Q: What does DD-PBE0 on HSE06 geometries give for Y on Hf's site next to a vacancy of O in monoclinic HfO2 (P21/c) (charge 0, spin 1/2, on the O site with 3 Hf at a mean 2.08 Å, about C1 symmetry)?
A: The integrated spin density summed over all Hf sites is 0.52 electrons, the integrated spin density summed over all O sites is 0.32 electrons and the integrated spin density summed over all Y sites is 0.16 electrons.

Q: What does PBEsol on HSE06 geometries give for V_Zr in ordered Hf0.5Zr0.5O2 (#7) (spin-1/2 center of approximate C1 symmetry in the -3 charge state, polar o-phase, Hf and Zr ordered on alternate (001) planes) (remark: this charge is never the stable one)?
A: The integrated spin density summed over all Hf sites is 0.00 electrons, the integrated spin density summed over all O sites is 1.01 electrons and the integrated spin density summed over all Zr sites is -0.01 electrons.